Simulation summary

Compound	Space group	Case	Method	Remark	Enthalpy of formation [eV/atom]
UPdAs2	No. 129	-	SCAN+rVV10	doubtful: it includes the strain energy of another functional's geometry	-0.62
Pd2CuGe	No. 225	-	DFT-HSE06	doubtful: it includes the strain energy of another functional's geometry	-0.47
PtAuPb2	P-3m1	-	MS2	doubtful: it includes the strain energy of another functional's geometry	-0.14
SnMnCrO6	No. 149	-	DFT-r2SCAN	-	-1.97
CsRb2Ag3BiSb	R3m	-	WC	doubtful: it includes the strain energy of another functional's geometry	-0.29
AlMoN2	No. 164	-	SCAN	doubtful: it includes the strain energy of another functional's geometry	-0.87
BiPTe	No. 62	-	PET-MAD-S 1.6 (machine-learned potential)	-	0.03
LaYCo2CSi2	No. 8	-	DFT-HSE06	-	-0.46
YCuNiGe2	No. 119	-	WC	doubtful: it includes the strain energy of another functional's geometry	-0.65
Ti2TaSe2Te4	No. 156	-	DFT-PBEsol	doubtful: it includes the strain energy of another functional's geometry	-0.68
MgCu2SiSSe3	No. 8	Cm configuration, 50% heteroatomic pairs	DFT-PBEsol	-	-0.55
tungsten digermanide	No. 139	-	RPA@r²SCAN	-	0.06